CaYSe2 [R-3m, rhombohedral] was studied in HSE06 hybrid DFT, where its DOS near E_F (about ±0.2 eV) equals 0.304 states/eV per atom and its average band velocity magnitude at E_F equals 7.493 10⁵ m/s.
Ni2Se3 [R-3, rhombohedral] was studied in r2SCAN meta-GGA, where its DOS near E_F (about ±0.2 eV) equals 0.574 states/eV per atom.
TaMo2Se6 [Cm, monoclinic] (-2.4% biaxial (001) strain at constant perpendicular cell length) was studied in rev-vdW-DF2, where its DOS near E_F (about ±0.2 eV) equals 0.464 states/eV per atom, its E_strained − E_unstrained equals 17.09 meV/atom and its avg. in-plane stress (+ = tension) equals -5.613 GPa.
Zn2InSb2 [I4/mmm, tetragonal] (+2.4% biaxial (110) strain at constant perpendicular cell length) was studied in r2SCAN meta-GGA, where its DOS near E_F (about ±0.2 eV) equals 0.289 states/eV per atom, its E_strained − E_unstrained equals 5.119 meV/atom and its avg. in-plane stress (+ = tension) equals 1.338 GPa.
Within MS-B86bl, BaSrScTiO6 [F-43m, cubic] is found to have a DOS near E_F (about ±0.2 eV) of 0.590 states/eV per atom.
rock-salt CdO ((001) plane strained biaxially by +1.6%) was studied in DFT (PBEsol), where its DOS near E_F (about ±0.2 eV) equals 0.183 states/eV per atom, its average band velocity magnitude at E_F equals 2.343 10⁵ m/s, its E_strained − E_unstrained equals 3.809 meV/atom and its avg. in-plane stress (+ = tension) equals 2.956 GPa.
Within DFT (PBEsol), Co2Pt4AuCu [P4mm, tetragonal] ((110) plane strained biaxially by -1.5%) is found to have a DOS near E_F (about ±0.2 eV) of 0.890 states/eV per atom, a spin polarization around the Fermi energy of -47.48 %, a highest spin moment of any atom of 1.948 Bohr magnetons, an E_strained − E_unstrained of 5.423 meV/atom and an avg. in-plane stress (+ = tension) of -4.278 GPa.
TaMnIrNi [Pmmm, orthorhombic] was studied in OFR2, where its DOS near E_F (about ±0.2 eV) equals 0.781 states/eV per atom, its average band velocity magnitude at E_F equals 3.410 10⁵ m/s, its spin polarization around the Fermi energy equals -4.77 % and its highest spin moment of any atom equals 2.356 Bohr magnetons.
Within DFT (PBEsol), A15 Nb3Au ((001) plane strained biaxially by -1.2%) is found to have a DOS near E_F (about ±0.2 eV) of 1.420 states/eV per atom, an E_strained − E_unstrained of 6.505 meV/atom and an avg. in-plane stress (+ = tension) of -5.194 GPa.
Within DFT (PBEsol), Ga2As2Se3Te3 [P2/m, monoclinic] (under uniaxial strain of +1% in the [010] direction, other dimensions fixed) is found to have a DOS near E_F (about ±0.2 eV) of 0.297 states/eV per atom.
Sc3TaCo4 [P4/mmm, tetragonal] ((001) plane strained biaxially by -1%) was studied in TPSS, where its DOS near E_F (about ±0.2 eV) equals 0.826 states/eV per atom.
Within mBEEF, B2 PdCu [Pm-3m] is found to have a DOS near E_F (about ±0.2 eV) of 0.916 states/eV per atom and an average band velocity magnitude at E_F of 3.176 10⁵ m/s.
Within DFT (PBEsol), Ti2Pt6B [Fm-3m] is found to have a DOS near E_F (about ±0.2 eV) of 1.404 states/eV per atom, a spin polarization around the Fermi energy of 45.44 % and a highest spin moment of any atom of 0.783 Bohr magnetons.
Y2Cr2C3 [C2/m] was studied in r2SCAN+rVV10+SOC, where its DOS near E_F (about ±0.2 eV) equals 0.626 states/eV per atom.
Within r2SCAN meta-GGA, C15 CaPt2 [Fd-3m, cubic] is found to have a DOS near E_F (about ±0.2 eV) of 0.661 states/eV per atom.
Within r2SCAN+SOC, Sn2ReS3Se3 [Cm] is found to have a DOS near E_F (about ±0.2 eV) of 0.165 states/eV per atom.